Computed values

Rb (space group Im-3m) by vdW-DF => bulk modulus 7 GPa [experiment: bulk modulus = 2.5 GPa (bcc)]